Calculated properties

Cu2Zn0.25Fe0.75SiS4 [Pmn21], random alloy
functional: DFT-r2SCAN
formation enthalpy: -0.60 eV atom⁻¹

tetragonal STa2 [P4/nmm, no. 129]
functional: r2SCAN+rVV10
formation enthalpy: -0.70 eV atom⁻¹

Hf2Si0.25Ni0.75 [I4/mcm], random alloy
functional: DFT-r2SCAN
formation enthalpy: -0.40 eV atom⁻¹

GeSe0.896S0.104 [Pnma, no. 62], randomly substituted solid solution
functional: r2SCAN+rVV10
formation enthalpy: -0.22 eV atom⁻¹

LaPt1.5Ru0.5 [Fd-3m, no. 227], randomly substituted solid solution
functional: DFT-r2SCAN
formation enthalpy: -0.93 eV atom⁻¹

trigonal BaMgO8Si2Sr2 [P-3m1, no. 164]
functional: DFT-r2SCAN
formation enthalpy: -3.27 eV atom⁻¹

V0.25Ga0.75N [P63mc, no. 186], randomly substituted solid solution
functional: DFT-r2SCAN
formation enthalpy: -0.67 eV atom⁻¹

trigonal BrRhTe [P3m1, no. 156]
functional: r2SCAN+rVV10
formation enthalpy: -0.53 eV atom⁻¹